Simulation summary

According to r²SCAN+rVV10, the removal of one surface atom as SiH2(g) on bare 2×2-reconstructed Si(111) containing adatoms and rest atoms, following hydrogen adsorption to 10.4 × 10¹⁴ cm⁻² (surface unit cell of 1.53 nm²) (remark: not checked against measurements; a rebuilt layer, which a real surface needn't reach; an upper bound) has a lowest removal energy found among the sites, with any ligands supplied by the surface of 3.02 eV.

At the r²SCAN molecular dynamics level, one impact of a neutral 5 eV F atom on fluorinated monoclinic HfO2(-111) at a coverage of 18.3 F nm⁻² (incident along the normal, on a line that passes 1.14 Å from F 1.0 Å above the top and 1.30 Å from Hf 0.5 Å below the top, slab at 0 K) (remark: the total energy wasn't well conserved; one trajectory, not a mean) shows a highest single-atom oxygen recoil energy in the target of 1.41 eV, a highest single-atom hafnium recoil energy in the target of 0.24 eV and a highest single-atom fluorine recoil energy in the target of 1.37 eV.

At the ωB97M-V//ωB97X-D3(BJ) level, gaseous ZrCl4(OMe2) (name: tetrachloro(dimethyl ether)zirconium) shows a Zr 4d component of the MO hosting the attached electron after geometry relaxation of the anion of 74 %, a Cl 3p component of the MO hosting the attached electron after geometry relaxation of the anion of 16 %, a fraction of the relaxed anion's excess-electron orbital outside the occupied free-atom shells of 10 % and a root-mean-square orbital radius r_rms of the excess electron (relaxed anion) of 1.6 Å.

At the DFT (PBEsol) level, rutile TiO2 with 2 Ga for Ti and 1 O vacancy in 8 formula units (lowest arrangement found, (110) film at +2% biaxial strain, space group P1, the ideal rutile cell's axes a ≤ b, single domain at 0 K and fixed strain) (remark: the same calculation in r2SCAN+rVV10 missed its lab check; for one orientation of the dopants; the cell is polar, so this may be a frozen ferroelectric's response; r2SCAN+rVV10 missed a lab check of how strain shifts anatase's soft mode; undoped rutile TiO2 comes out much too soft) shows a P_ind normal to the film (E = 1 MV/cm, softer sense) of 5.13 μC cm⁻² and an out-of-plane energy storage density at 1 MV/cm (softer polarity) of 2.53 J/cm³.

According to DD-r²SCAN + one-dimensional multiphonon theory with HSE06 coupling, a vacancy–H defect pair (V_Zn–H_i) in InGaZnO4 (space group P2/m) (ordered-cation model, N↑ − N↓ equivalent to 1 μB at q = 0 and 0 μB at q = -1) (remark: one charge is never the lowest (negative U); such values missed their lab check badly, and real capture can be far faster) has a direct nonradiative multiphonon electron capture cross section at T = 300 K, initial charge state 0 of 2.2e-19 cm².

According to rev-vdW-DF2, N(CH3)2 on Ti5Si3(0001) with mixed Si/Ti termination (1.44 nm² surface supercell) has a Φ(θ = 4.2 nm⁻²) of 2.78 eV and a layer-averaged Bader charge of the adsorbates at a surface density of 4.2 nm⁻² of -0.73 e.

According to rev-vdW-DF2, the reaction IrCl* + H* → Ir* + HCl* on Ir(111) (remark: this method puts whole depositions too far uphill) has a reaction energy relative to isolated adsorbed species, without coadsorbate interactions of 2.04 eV.

At the r2SCAN meta-GGA level, the fcc Rh(111) / C2/m CuAl(010) junction (listed from the bottom up, matched at 11:1 surface cells, strained by up to 2.4%, each crystal's close-packed rows turned from the last one's by 5°) (remark: an idealized interface; a lower structure may exist) shows an interplanar distance across the Rh/CuAl interface (Rh lower, CuAl upper) of 2.07 Å, a minimum Rh-Al interatomic distance, lower Rh to upper CuAl of 2.43 Å and a minimum Rh-Cu interatomic distance, lower Rh to upper CuAl of 2.60 Å.

At the r²SCAN+rVV10 level, the etch step Cl2(g) → 2 Cl (each on 1 Al and 2 Ru) (Cl2 breaking its Cl-Cl bond) on clean RuAl(110) surface (surface unit cell of 1.00 nm²) (remark: r2SCAN+rVV10's magnetism here may be an artefact) shows a zero-point energy correction to the reaction energy, from separated reactants to product of 0.03 eV.

At the RPBE//rev-vdW-DF2 level, the reaction Rh(C2H4)2(Cp)* → Rh(cyclo[CCHCHCHCH])(C2H4)2* + H* on Rh(111) precovered with 1.3 (Cp) per nm² (1.57 nm² surface supercell) (remark: any barrier to entering the layer is left out) shows a transition-state energy referenced to the vapour-phase reactant of 1.15 eV.

According to LAK on r²SCAN geometries, a Zn atom (bonded to 4 O; 3.87 Å from the defect) at an O vacancy (charge 0; the missing O was bonded to 2 In and 2 Zn; nearest metals In at 1.7 Å, Zn at 2.2 Å, In at 2.4 Å, Zn at 2.6 Å and Zn at 3.3 Å) in a-InZnO (In:Zn = 2:1) (remark: such values missed their lab check; a learned potential made the glass) has a C_Q(⁶⁷Zn) of 22.4 MHz.

According to PBE0-D3(BJ)//ωB97X-D3(BJ), gaseous CF3 (name: trifluoromethyl radical) (remark: this method's mean absolute error is over its lab check's limit) has an EA_adiab of 1.50 eV.

According to LAK on r²SCAN geometries, an O atom (neighbours Ga at 1.79 Å (which has 4 O), Zn at 2.02 Å (4 O), In at 2.14 Å (5 O); H at 2.22 Å; 2.22 Å from the defect) at interstitial H (charge -1; as H on metal; nearest metals Ga at 1.5 Å, Zn at 1.7 Å, Ga at 2.9 Å, Ga at 3.3 Å and Ga at 3.4 Å) in amorphous indium gallium zinc oxide with an atomic ratio of In:Ga:Zn = 1:4:1 (remark: such values missed their lab check; a learned potential made the glass; usually not the lowest form at this charge) has a ¹⁷O C_Q of 5.25 MHz and a ηQ of 0.38.

According to RPBE on r²SCAN geometries, Mo diffusion by exchange with a vacancy in NiAl (space group Pm-3m) (Ni sublattice, paired with V_Ni, rich limits at the elemental references or the onset of spontaneous vacancy formation, other compounds not considered) (remark: the same calculation in r2SCAN missed its lab check; an upper bound; diffusion in real samples may be far faster) has an activation energy for diffusion including vacancy formation in the nickel-rich limit of 3.36 eV and an activation energy for diffusion including vacancy formation in the aluminum-rich limit of 2.32 eV.

According to transition-state theory on optB88-vdW//r²SCAN+rVV10, the reaction [C2H3O2]* + Ru(tmm)(CO)3 → [C2H3O2]Ru(tmm)(CO)2* + CO (Ru(tmm)(CO)3 = tricarbonyl(trimethylenemethane)ruthenium) at a full inhibitor layer of acetic acid (bound by AcOH + OH* → C2H3O2* + H2O; 3.4 per nm²) on amorphous SiO2 with 4.1 OH/nm² (1.45 nm² periodic slab, gas held at 10 Pa) (remark: not checked against measurements; one patch of a glass that a learned potential made; the slab has a lower form; with estimated vibrations) has a decadic logarithm of the rate constant for release of the gaseous product from the surface in s⁻¹ at 250 °C of 12.9.

At the LC-ωPBE-D3(BJ)/SMD//B3LYP-D4 with no outer waters level, the aqueous conversion of [MoCl(OH)5]²⁻ (octahedral, triplet) to [MoOCl(OH)3]²⁻ (trigonal bipyramidal, singlet) (stoichiometry completed with H₂O(l)) (remark: not checked against measurements) shows a change in standard Gibbs free energy at 25 °C of 26.4 kJ mol⁻¹.

At the ωB97M-V//ωB97X-D3(BJ) level, gaseous PtF3 (name: platinum trifluoride) (remark: not checked against measurements) shows a vertical ionization potential of 12.05 eV, a vertical EA of 3.53 eV, an EA_adiab of 3.87 eV and an anion vertical detachment energy of 4.21 eV.

At the ωB97M-V//r²SCAN+rVV10 level, the reaction Al* + F* + HI(g) → AlI* + HF(g) at a top Al atom (originally bonded to 3 F and 3 O) on α-Al2O3(0001) slab with a fluorinated surface holding 10.2 F per nm² (on a reconstructed surface, cell area 1.37 nm²) (remark: not checked against measurements; the starting site has a lower form; the surface has many rebuilt forms, and lower ones may exist) shows a ΔE_uptake of the ligand of 0.20 eV.

According to r2SCAN meta-GGA, an ordered alloy with Be on 1 of 8 Al sites in AlN (space group P63mc) (wurtzite structure, neutral Al7BeN8 cell of symmetry P3m1, in tension along [0001], other stresses relaxed) has a transverse strain perpendicular to the loading direction and to [2-1-10] at 1% tensile strain of -0.3 %, a transverse strain perpendicular to the loading direction and to [2-1-10] at 2.5% tensile strain of -0.7 %, a transverse strain perpendicular to the loading direction and to [2-1-10] at 5% tensile strain of -1.2 %, a transverse strain perpendicular to the loading direction and to [2-1-10] at 7.5% tensile strain of -1.5 %, a transverse strain perpendicular to the loading direction and to [2-1-10] at 8.8% tensile strain of -1.7 % and a transverse strain perpendicular to the loading direction and to [2-1-10] at 10% tensile strain of -1.8 %.

At the DFT-LDA level, PbSnO3 perovskite (zero-stress R3c structure, apc ≤ bpc ≤ cpc, single domain, fixed strain, T = 0 K) (remark: not checked against measurements; the cell is polar, so this may be a frozen ferroelectric's response) shows a static dielectric tensor component εaa of 49.8, a static dielectric tensor component εbb of 50.3 and a static dielectric constant along c of 50.3.

According to DD-r²SCAN, Ag on Ti's site in rutile TiO2 (space group P42/mnm) (net spin 0 μB at charge +1 and 1 μB at charge 0) (remark: the same atoms are lower as another defect; depends on the cell's size; such barriers missed their lab check, and real ones can be far lower) has a Marcus-theory energy barrier to electron capture, initial charge +1 of 1.13 eV.

At the r2SCAN meta-GGA level, an O atom (bonded to 3 In and 1 Zn; to 2 In and 2 Zn without the defect; 2.73 Å from the defect) at an O vacancy holding two H (charge 0; as two H on metals; the missing O was bonded to 2 In and 1 Zn; nearest metals Zn at 1.9 Å, In at 2.0 Å, In at 2.1 Å, In at 3.1 Å and In at 3.4 Å) in a-InZnO (In:Zn = 1:1) (remark: not checked against measurements; a learned potential made the glass; includes a lasting rearrangement of the glass; with the core hole its sign may differ) shows an initial-state contribution to the O 1s binding energy shift from the average over O atoms in the defect-free film of 0.17 eV and an initial-state chemical shift of the O 1s XPS binding energy from the same atom's defect-free value of 0.02 eV.

At the r²SCAN with HSE06 band edges level, Ta incorporated on the Al sublattice (Ta_Al) in CuAu-I Ga0.5Al0.5As (atomically ordered alloy, growth limit most favourable to defect formation, tantalum and aluminum chemical potentials of -0.93 and -0.91 eV, respectively, measured from the elements) (remark: not checked against measurements) shows an E_f(q = +2, EF = E_VBM) of 1.48 eV, an E_f(q = +1, EF = E_VBM) of 1.83 eV, an E_f(q = 0, EF = E_VBM) of 2.67 eV, an E_f(q = -1, EF = E_VBM) of 4.70 eV, an E_f(q = -2, EF = E_VBM) of 7.14 eV and a formation energy for EF in the middle of the band gap of 2.67 eV.

According to RPBE//r²SCAN+rVV10, the reaction Y* + 3 F* + 2 Hhfac(g) → Y vacancy + YF(hfac)2(g) + 2 HF(g) at a top Y atom (originally bonded to 3 O and 3 F) on fluorinated bixbyite Y2O3(111), with 3.1 F per nm² (1.94 nm² cell) (remark: r2SCAN+rVV10 missed its lab check on which materials etch) has an overall ΔE per removed atom of 5.20 eV.

According to r²SCAN-D4//PBE0-D3(BJ), the gas-phase reaction SnMe3Cl → SnMe3 + Cl has a bond-breaking enthalpy at 298 K of 411.3 kJ mol⁻¹.

At the r²SCAN ΔSCF level, the nearest metal to an H on metal at an O vacancy holding one H (charge +1) in amorphous In-Zn oxide (In:Zn = 1:2) (remark: not checked against measurements; a learned potential made the glass; some sites include a lasting rearrangement of the glass) shows a 1σ spread of the Zn 2p core-level binding-energy shift over 5 sites where that atom is Zn of 0.20 eV.

At the r²SCAN on HSE06 geometries level, a C–H defect pair (C_Si–H_i) in zinc-blende Si0.5Ge0.5 (an ordered alloy, charge 0, spin 1/2, about C3v symmetry, nucleus: Si with 4 Ge at 2.35 to 2.40 Å, 2.35 Å from the atom with the most spin, mean of 3 alike) (remark: the isotropic part lacks core polarization) shows a ²⁹Si a_iso of 11.7 MHz and a b(²⁹Si) (A∥ = a + 2b) of 0.81 MHz.

According to scalar-relativistic LDA, an isolated pair of neutral Ti and Br atoms (lowest electronic state found, relative to the separate atoms) (remark: not checked against measurements) has a two-body interaction energy at 1.2 Å separation of 48.36 eV, a two-body interaction energy at 1.3 Å separation of 30.58 eV, a two-body interaction energy at 1.4 Å separation of 18.42 eV, a two-body interaction energy at 1.5 Å separation of 10.24 eV, a two-body interaction energy at 1.6 Å separation of 4.731 eV and a two-body interaction energy at 1.8 Å separation of -1.364 eV.

At the r²SCAN+rVV10 level, Zr(NEtMe)4 adsorbed on β-Si3N4(0001) with 6.0 F and 6.0 NH per nm² (coverage 0.67 per nm², intact) shows a total Bader charge summed over the adsorbate atoms, net of nuclear charge of 0.05 e and an adsorption-induced change in vacuum level, ΔE_vac of -0.13 eV.

According to HSE06-D3(BJ)//r²SCAN+rVV10 with a ωB97M-V cluster correction, the reaction Ge2H6(g) → GeH3* + GeH3* (dissociative adsorption) at the two atoms of one dimer (bare Ge and bare Ge) on H/Ge(001)-(2×1), H-covered everywhere but the reaction site (surface cell area 2.56 nm²) (remark: r2SCAN+rVV10 missed its lab check on barriers) has a forward reaction barrier from the adsorbed state of 1.17 eV, a transition-state energy relative to the separated reactants of 0.50 eV and an overall kinetic barrier (largest cumulative energy climb between any state and a later one) of 1.17 eV.

At the r²SCAN with HSE06 band edges level, S incorporated on the O sublattice (S_O) in bixbyite Sc2O3 (remark: an unsure finite-size correction; the host's gap may be too narrow) shows a (+6/+4) CTL above the VBM of 0.77 eV, a (+6/+4) CTL below the CBM of 4.93 eV, a (+4/+2) CTL above the VBM of 1.45 eV and a (+4/+2) CTL below the CBM of 4.24 eV.

According to a mean-field microkinetic model on rev-vdW-DF2 (worse than guessing on published processes), thermal ALD of Al3Ta on Al-terminated Al3Ta(110) from TaCp(CO)4, then AlI3, then H2 (doses: 10 Pa for 2 s then 100 Pa for 10 s then 100 Pa for 10 s, with 5 s purges) (remark: this model missed its lab check; the model has no sink for the precursor's carbon, so any that stays limits growth; no growth of Al3Ta, with solid TaC favoured; that may be false, as this functional puts deposition too far uphill) has a net Al gain per ALD cycle at a substrate temperature of 100 °C of 0.00 atoms/nm², a net Ta gain per ALD cycle at a substrate temperature of 100 °C of 0.00 atoms/nm², a net Al gain per ALD cycle at a substrate temperature of 200 °C of 0.00 atoms/nm², a net Ta gain per ALD cycle at a substrate temperature of 200 °C of 0.00 atoms/nm², a net Al gain per ALD cycle at a substrate temperature of 400 °C of 0.00 atoms/nm² and a net Ta gain per ALD cycle at a substrate temperature of 400 °C of 0.00 atoms/nm².